Simulation summary

reactant complex of the gas-phase protolysis Ti(CH3CH(CH3)O)4 + HI → Ti(CH3CH(CH3)O)3I + CH3CH(CH3)OH, singlet
functional: r2SCAN-D4//ωB97X-D3(BJ)
remark: not checked against measurements
enthalpy at 298 K relative to the separated reactants: -39.2 kJ/mol